Simulation summary

At the DD-PBE0 on HSE06 geometries level, a pair made of Al incorporated on the Ga sublattice and Mg incorporated on the Ga sublattice in wurtzite GaN (0 charge state, S = 1/2, symmetry close to C1) (remark: may not be the lowest state of this charge; not fully relaxed; the cell is far too small for this state) shows a summed spin population Σρ(Al) of 0.00 electrons, a summed spin population Σρ(Ga) of -0.06 electrons, a summed spin population Σρ(Mg) of 0.00 electrons and a summed spin population Σρ(N) of 1.06 electrons.
At the r2SCAN on r2SCAN+rVV10 geometries level, reacted MoCl5 (split into Cl4Mo (on Ir and O) and Cl (on Ir)) on Ir(111) slab with a p(2×2) array of O adatoms in threefold fcc positions (¼ monolayer) (areal coverage of 0.98 per square nanometer) (remark: other products may be lower) shows a surface work function in the presence of the adsorbate of 6.17 eV.
According to r²SCAN, interstitial H (charge +1) in amorphous InGaO_x (In/Ga = 3/1) (remark: not checked against measurements; a learned potential made the glass; with the core hole its sign may differ; some sites aren't minima in HSE06; some sites include a lasting rearrangement of the glass) has a 1σ scatter in the initial-state O 1s XPS binding-energy shift among 33 sites, each averaged over the O within 4 Å of the defect other than hydroxyl O, relative to the same atoms without it of 0.07 eV.
At the B3LYP-D4/C-PCM level, Si–Si bond scission by OH⁻ in water for the silicon model cluster Si(OH)3–SiH2F (microsolvated by 3 extra waters, 1 mol/L etchant, associative route) (remark: this method missed its lab check) shows a Gibbs energy change at 25 °C on going from the structure at the foot of the ωB97M-V barrier to the one at its top of 63.8 kJ/mol.
According to rev-vdW-DF2, the Co/Si-terminated (110) face of CoSi2 with one rhodium atom substituted at a top-layer cobalt site has a h_Rh above the clean-surface top atomic plane of 0.15 Å, a Δr(Rh) relative to the lattice site of 0.15 Å, a nearest-neighbor Rh–Si distance of 2.41 Å, a net Bader charge of Rh of -1.14 e and a maximum relaxation distance of any host atom of 0.15 Å.
At the transition-state theory on r2SCAN+rVV10 level, the reaction Si2H6 → SiH3* + SiH3* (dissociative adsorption) on Al(111) clean surface (in-plane supercell area 1.10 nm²) (remark: this method missed its lab check on barriers; a lower path may exist) shows a log rate (base 10, s⁻¹ per free site) with the gas at 1 Torr as the initial state, at 100 °C of -10.7, a log rate (base 10, s⁻¹ per free site) with the gas at 1 Torr as the initial state, at 200 °C of -7.7, a log rate (base 10, s⁻¹ per free site) with the gas at 1 Torr as the initial state, at 300 °C of -5.7, a log rate (base 10, s⁻¹ per free site) with the gas at 1 Torr as the initial state, at 400 °C of -4.3, a log10 k (s⁻¹) for barrier crossing from the adsorbed state, 100 °C of -4.5 and a log10 k (s⁻¹) for barrier crossing from the adsorbed state, 200 °C of -0.8.
According to r2SCAN on r2SCAN+rVV10 geometries, a surface Hf atom (bonded to 6 O, and to Co of the adsorbate; 1.1 Å below the adsorbate-free surface's top heavy atom) beside intact adsorbed CoCp(CO)2 on bare monoclinic HfO2(001) (coverage 0.95 per nm²) (remark: the surface is metastable, as it has a lower form; a bond of the surface opens) has a ground-state partial charge on Hf from Bader analysis of 2.52 e.
According to HSE06, a pair made of C incorporated on the O sublattice and C incorporated on the O sublattice in sapphire (Al2O3) (charge +1, spin 1/2, about C1 symmetry, nucleus: O with 4 Al at 1.84 to 1.98 Å, 3.74 Å from the atom with the most spin) has a ¹⁷O A-tensor eigenvalue of smallest magnitude of -13.6 MHz, an oxygen-17 hyperfine interaction tensor eigenvalue with the middle absolute value of -13.6 MHz, a ¹⁷O principal hyperfine coupling constant (largest in magnitude) of -23.2 MHz and a core correction A_1c to the ¹⁷O Fermi-contact hyperfine coupling of 2.25 MHz.
At the r²SCAN level, a pair made of a Si-on-C antisite defect and a Si-on-C antisite defect in 4H-SiC (4H polytype, charge state 0, point group Cs) shows an interatomic distance d_Si–Si from the defect Si, averaged over 4 adjacent Si atoms of 2.148 Å and a total spin moment m_spin of 0 μ_B.
At the r2SCAN+rVV10 level, a surface N atom (bonded to H and Si, and to Al of the adsorbate; level with the adsorbate-free surface's top heavy atom) beside the adsorbed product of the step N-H* + AlCl3 → N-AlCl2* + HCl on α-cristobalite SiO2(101) slab carrying 4.9 NH2 per nm² of surface (areal coverage of 0.61 per square nanometer) (remark: one of several forms of this termination; the surface is metastable, as it has a lower form; the product may have lower forms) shows a d_N-H of 1.01 Å, a d_N-Si of 1.69 Å and a N–Al(ads) bond length of 1.81 Å.
According to LAK ΔSCF on r2SCAN geometries, a metal with a share of the trapped electrons at interstitial H (charge -1; with two electrons trapped on metals) in reduced-density amorphous InGaZnO4 (ρ = 5.24 g cm⁻³) (remark: not checked against measurements; a learned potential made the glass; some sites may ionize in a larger cell; most sites include a lasting rearrangement of the glass; most sites are probably less stable than at charge +1) has a dispersion (1 s.d.) of zinc 2p core-level shifts among the 5 such sites occupied by zinc of 0.33 eV.
According to HSE06 on r2SCAN geometries, a Zn atom (bonded to 4 O; 2.96 Å from the defect) at interstitial H (charge -1; as H on metal; nearest metals Ga at 1.8 Å, In at 1.9 Å, Zn at 3.0 Å, In at 3.4 Å and In at 3.4 Å) in a-In–Ga–Zn–O with cation ratio In:Ga:Zn = 3:1:1 (remark: such values missed their lab check; a learned potential made the glass; usually not the lowest form at this charge) has a ⁶⁷Zn NQCC (C_Q) of 18.9 MHz.
At the RPBE level, H diffusion along the coincidence interface of Mo(110) with bcc Ta(110) (9:8 interface supercell, azimuthal rotation 19.5°, misfit strain of 1.1% and 1.1% taken up by Ta) (remark: the same calculation in r2SCAN missed its lab check; an idealized interface; the defect probably lies lower away from the interface; an atom of the conductor has entered the other material) shows a Q ∥ [-111] (incl. any defect formation) of 0.29 eV, a Q ∥ [1-12] (incl. any defect formation) of 0.29 eV, a minimum activation energy over directions, referenced to bulk diffusion of 0.13 eV and an activation energy in the easiest direction minus the bulk value, plus the segregation energy of -0.24 eV.
According to r²SCAN, a Zn atom (with a share of the trapped electrons; neighbours O at 2.02, 2.03 and 2.11 Å; nearest metal Zn at 2.51 Å; 1.54 Å from the defect) at an O vacancy (charge 0; the missing O was bonded to 1 Ga and 3 Zn; nearest metals Zn at 1.5 Å, Zn at 1.6 Å, Zn at 1.6 Å, Ga at 2.6 Å and Zn at 3.2 Å) in amorphous GaZnO_x (Ga/Zn = 1/5) (remark: such values missed their lab check; a learned potential made the glass) has a ⁶⁷Zn NQCC (C_Q) of -9.7 MHz and a η (EFG) of 0.72.
According to G0W0@ωB97X-D3(BJ)//ωB97X-D3(BJ), gaseous SiCl(OH)2 (name: chlorodihydroxosilicon) (remark: not checked against measurements) has an IE of occupied level 13, numbered from the top with degenerate levels merged of 17.6 eV, an IE of occupied level 14, numbered from the top with degenerate levels merged of 20.0 eV, an IE of occupied level 15, numbered from the top with degenerate levels merged of 25.4 eV, an IE of occupied level 16, numbered from the top with degenerate levels merged of 31.9 eV and an IE of occupied level 17, numbered from the top with degenerate levels merged of 32.5 eV.
According to r2SCAN+rVV10, a supported Bi_4 cluster on bare TaC(100) (most stable isomer lying flat on the surface) has a r_min(Bi-Bi) within the cluster of 2.95 Å, a closest contact with a surface C atom of 2.30 Å, an overall charge state of the cluster from Bader charge analysis of -0.43 e, a net spin magnetization of the cluster by Hirshfeld partitioning of 0.0 μ_B and an E_adh, frozen free-cluster reference (positive = bound) of 6.30 eV.